According to r²SCAN, the (201) surface plane of SmNiSb2 (P4/nmm, No. 129) (no spin) has a surface energy of 0.85 J/m².